compound & space group & lab value & method & result \\
\hline
chromium titanium sulfide (CrTiS2) & P-3m1 & - & PBE & shear modulus μ 71 GPa; Young's modulus E 167 GPa \\
Ca-La-Pt-Bi compound CaLa2Pt3Bi4 & I-42d & - & r2SCAN & crystallographic density D_x 10.91 g/cm³; formation energy with respect to competing phases 52 meV atom⁻¹; cohesive energy (E_coh) 4.53 eV/atom; total density of states (TDOS) at E_F 0.86 per eV per atom \\
LiAsSe2 & Cc & - & r2SCAN & crystallographic density D_x 4.36 g/cm³; formation energy with respect to competing phases -17 meV atom⁻¹; cohesive energy (E_coh) 3.02 eV/atom \\
fluorite-type HoH2 & - & formation enthalpy = -51.7 kcal/mol (298 K) & r2SCAN & formation energy -0.80 eV/atom \\